First-principles data

| formula | system | method | remark | result |
|---|---|---|---|---|
| clean (100)-oriented TiN surface | reaction C2H5* → C2H4 + H* at a full inhibitor layer of iodoethane (bound by EtI → C2H5* + I*; 1.7 per nm²), lateral cell area: 1.78 nm² | rev-vdW-DF2//r2SCAN+rVV10 | r2SCAN+rVV10 missed its lab check on layers' densities and losses | activation barrier 1.21 eV; reaction energy (to the adsorbed products) 0.87 eV; reaction energy (to the separated products) 1.58 eV; desorption energy of the gaseous product 0.71 eV |
| amorphous HfO2 with 6.7 OH per nm² | reaction CoCp(CO)2 → Co(CO)2* + C5H5* (CoCp(CO)2 = dicarbonyl(cyclopentadienyl)cobalt), 1.19 nm² cell | rev-vdW-DF2//r2SCAN+rVV10 | r2SCAN+rVV10 missed its lab check on barriers; a lower path may exist; one patch of a glass that a learned potential made; the saddle may be that of another motion | activation barrier (from the adsorbed state) 2.30 eV; transition-state energy (relative to the separated reactants) 1.51 eV |
| clean (0001) facet of Ru | reaction C6H9* + H2O → BuCCH + OH* at a full inhibitor layer of 1-hexyne (bound by BuCCH → C6H9* + ½ H2; 6.3 per nm²), lateral cell area: 1.57 nm² | r2SCAN+rVV10 | this method missed its lab check on layers' densities and losses; a higher saddle may lie on the way; a lower path may exist | activation barrier (from the adsorbed state) 1.51 eV; transition-state energy (relative to the separated reactants) 1.33 eV |
| hydrogen-terminated silicon (110) surface with one H atom on each topmost Si | reaction Si-H* + Hf(MeCp)2Me(OMe) → Si-Hf(MeCp)2Me* + MeOH (Hf(MeCp)2Me(OMe) = methoxo(methyl)bis(methylcyclopentadienyl)hafnium), lateral cell area: 1.25 nm² | optB88-vdW//r2SCAN+rVV10 | r2SCAN+rVV10 missed its lab check on barriers; a lower path may exist; the saddle may be that of another motion | activation barrier (from the adsorbed state) 2.27 eV; transition-state energy (relative to the separated reactants) 1.46 eV |
| amorphous WO3 with 4.1 OH per nm² (a model of tungsten's native oxide), carrying the product of O-H* + Mo(cht)(CO)3 → O-Mo(CO)3(cht·H)* | reaction Mo(CO)3(cht·H)* + H2 → Mo(CO)2(cht·H)(H2)* + CO, 1.46 nm² cell | r2SCAN+rVV10 | not checked against measurements; one patch of a glass that a learned potential made; the precursor's own reaction is doubtful | activation barrier (from the adsorbed state) 1.47 eV; transition-state energy (relative to the separated reactants) 1.38 eV; reaction energy (from the separated reactants to the separated products) 0.92 eV |
| bare Cu(111) | reaction Ru(PhEt)(Et-chd) → Ru(Et-chd)* + PhEt* (Ru(PhEt)(Et-chd) = (1-ethyl-1,4-cyclohexadiene)(ethylbenzene)ruthenium), 1.48 nm² cell | optB88-vdW//r2SCAN+rVV10 | r2SCAN+rVV10 missed its lab check on barriers; the saddle may be that of another motion | activation barrier (from the adsorbed state) 0.78 eV; transition-state energy (relative to the separated reactants) -0.33 eV |
| Ru(EtCp)(NC4H4)-exposed amorphous Ta2O5 (4.7 OH·nm⁻²) carrying O-Ru(EtCp)* from reaction with O-H*, with pyrrole released | reaction Ru(EtCp)* + H2 → RuH* + EtCpH, lateral cell area: 1.27 nm² | ωB97M-V//r2SCAN+rVV10 | not checked against measurements; a lower path may exist; one patch of a glass that a learned potential made; the slab has a lower form | activation barrier (from the adsorbed state) 1.65 eV; transition-state energy (relative to the separated reactants) 1.20 eV |
| bare W(110) | reaction C6H9* + H2 → BuCCH + H* at a full inhibitor layer of 1-hexyne (bound by BuCCH → C6H9* + ½ H2; 5.4 per nm²), 1.48 nm² cell | optB88-vdW//r2SCAN+rVV10 | r2SCAN+rVV10 missed its lab check on layers' densities and losses; a barrierless path may exist; a higher saddle may lie on the way; a lower path may exist; the saddle may be that of another motion | activation barrier (from the adsorbed state) 0.46 eV; transition-state energy (relative to the separated reactants) 0.44 eV; largest barrier from a minimum on the path itself 1.11 eV |